First-principles data

At the HSE06 level, w-AlN:Fe with Fe at 4.17% of cation sites (fully relaxed, single Al₄₆Fe₂N₄₈ SQS, single domain) (remark: the same calculation in r2SCAN+rVV10 missed its lab check) shows a piezoelectric coefficient d33 of 5.3 pm/V, a piezoelectric coefficient d31 of -2.2 pm/V, a piezoelectric coefficient d15 of -2.6 pm/V and a thin-film piezoelectric coefficient d33,f along c, substrate-clamped of 4.00 pm/V.
According to r2SCAN+rVV10, w-Al₀.₆₇Sc₀.₃₃N:B with B at 8.33% of cation sites (fully relaxed, single Al₂₈Sc₁₆B₄N₄₈ SQS, single domain) (remark: this method missed its lab check) has a piezoelectric coefficient d33 of 20.3 pm/V, a piezoelectric coefficient d31 of -7.3 pm/V, a piezoelectric coefficient d15 of -2.6 pm/V and a thin-film piezoelectric coefficient d33,f along c, substrate-clamped of 10.96 pm/V.
At the r2SCAN+rVV10 level, Y,Ge-codoped polar orthorhombic (Pca2_1) Hf₀.₅Zr₀.₅O₂ with Y on 12.5% and Ge on 6.25% of the cation sites and compensating vacancies on 3.12% of the O sites (unstressed, one Hf₁₃Zr₁₃Y₄Ge₂O₆₂ special quasi-random structure, single-domain, long axis labelled 1, positive 3 along the polarization relative to the fluorite parent phase) (remark: not checked against measurements; functionals disagree widely) shows a piezoelectric coefficient d33 of -2.7 pm/V and a thin-film piezoelectric coefficient d33,f along c, substrate-clamped of -3.34 pm/V.
At the r2SCAN+rVV10 level, w-GaN:Yb with Yb at 8.33% of cation sites (fully relaxed, single Ga₄₄Yb₄N₄₈ SQS, single domain) (remark: this method missed its lab check) shows a piezoelectric coefficient d33 of 4.6 pm/V, a piezoelectric coefficient d31 of -2.2 pm/V, a piezoelectric coefficient d15 of -3.5 pm/V and a thin-film piezoelectric coefficient d33,f along c, substrate-clamped of 3.18 pm/V.
According to PBEsol, polar orthorhombic (Pca21) Hf0.5Zr0.5O2 with Mg on 3.12% of the cation sites, compensating vacancies on 1.56% of the O sites and uncompensated vacancies on 3.12% of the O sites (stress-free, one quasi-random Zr16Hf15MgO61 cell, single domain, axis 1 the long one and 3 along the polarization as counted from fluorite) (remark: not checked against measurements) has a piezoelectric coefficient d33 of -2.7 pm/V, a piezoelectric coefficient d31 of -0.7 pm/V, a piezoelectric coefficient d32 of -2.1 pm/V, a piezoelectric coefficient d15 of 0.1 pm/V, a piezoelectric coefficient d24 of 13.2 pm/V and a thin-film piezoelectric coefficient d33,f along c, substrate-clamped of -3.57 pm/V.
According to LDA, polar orthorhombic (Pca21) Hf₀.₅Zr₀.₅O₂ with Sc on 12.5% of the cation sites and Ta on 12.5% of the cation sites (unstressed, one Hf₁₂Zr₁₂Sc₄Ta₄O₆₄ special quasi-random structure, single-domain, long axis labelled 1, positive 3 along the polarization relative to the fluorite parent phase) (remark: not checked against measurements) has a piezoelectric coefficient d33 of -2.8 pm/V, a piezoelectric coefficient d31 of -1.9 pm/V, a piezoelectric coefficient d32 of -2.2 pm/V, a piezoelectric coefficient d15 of -2.5 pm/V, a piezoelectric coefficient d24 of 7.9 pm/V and a thin-film piezoelectric coefficient d33,f along c, substrate-clamped of -4.14 pm/V.
According to r2SCAN+rVV10, wurtzite Ga0.75Sc0.25N with Y on 16.7% of the cation sites (stress-free, one quasi-random Ga28Sc12Y8N48 cell, single domain) (remark: this method missed its lab check) has a piezoelectric coefficient d33 of 24.3 pm/V, a piezoelectric coefficient d31 of -9.3 pm/V, a piezoelectric coefficient d15 of -4.0 pm/V and a thin-film piezoelectric coefficient d33,f along c, substrate-clamped of 12.22 pm/V.
At the HSE06 level, polar orthorhombic (Pca21) ZrO2 with Y on 12.5% of the cation sites and F on 6.25% of the anion sites (stress-free, one quasi-random Zr28Y4O60F4 cell, single domain, axis 1 the long one and 3 along the polarization as counted from fluorite) (remark: not checked against measurements) shows a piezoelectric coefficient d33 of -1.3 pm/V, a piezoelectric coefficient d31 of -3.6 pm/V, a piezoelectric coefficient d32 of -2.0 pm/V, a piezoelectric coefficient d15 of -3.4 pm/V, a piezoelectric coefficient d24 of 7.0 pm/V and a thin-film piezoelectric coefficient d33,f along c, substrate-clamped of -3.01 pm/V.
According to PBEsol, wurtzite Al₀.₆₇Sc₀.₃₃N with Ca on 2.08% of the cation sites and O on 2.08% of the anion sites (fully relaxed, single Al₃₁Sc₁₆CaN₄₇O SQS, single domain) (remark: the same calculation in r2SCAN+rVV10 missed its lab check) has a piezoelectric coefficient d33 of 36.1 pm/V, a piezoelectric coefficient d31 of -12.7 pm/V, a piezoelectric coefficient d15 of -2.7 pm/V and a thin-film piezoelectric coefficient d33,f along c, substrate-clamped of 16.62 pm/V.
According to HSE06, Al-doped polar orthorhombic Hf₀.₅Zr₀.₅O₂ (Pca2₁) with Al on 18.8% of cation sites and charge-compensating vacancies on 4.69% of O sites (unstressed, one Hf₁₃Zr₁₃Al₆O₆₁ special quasi-random structure, single-domain, long axis labelled 1, positive 3 along the polarization relative to the fluorite parent phase) (remark: not checked against measurements) has a piezoelectric coefficient d33 of -6.9 pm/V, a piezoelectric coefficient d31 of -6.1 pm/V, a piezoelectric coefficient d32 of -2.7 pm/V, a piezoelectric coefficient d15 of -2.9 pm/V, a piezoelectric coefficient d24 of 7.0 pm/V and a thin-film piezoelectric coefficient d33,f along c, substrate-clamped of -8.38 pm/V.
At the r2SCAN level, wurtzite AlN with Ga on 16.7% of the cation sites (stress-free, one quasi-random Al40Ga8N48 cell, single domain) (remark: the same calculation in r2SCAN+rVV10 missed its lab check) shows a piezoelectric coefficient d33 of 4.2 pm/V, a piezoelectric coefficient d31 of -1.8 pm/V, a piezoelectric coefficient d15 of -2.6 pm/V and a thin-film piezoelectric coefficient d33,f along c, substrate-clamped of 3.29 pm/V.
According to PBEsol, polar orthorhombic (Pca21) ZrO2 with Ge on 6.25% of the cation sites and uncompensated vacancies on 1.56% of the O sites (stress-free, one quasi-random Zr30Ge2O63 cell, single domain, axis 1 the long one and 3 along the polarization as counted from fluorite) (remark: not checked against measurements) has a piezoelectric coefficient d33 of -3.4 pm/V, a piezoelectric coefficient d31 of -2.7 pm/V, a piezoelectric coefficient d32 of -3.1 pm/V, a piezoelectric coefficient d15 of -9.9 pm/V, a piezoelectric coefficient d24 of 12.8 pm/V and a thin-film piezoelectric coefficient d33,f along c, substrate-clamped of -5.27 pm/V.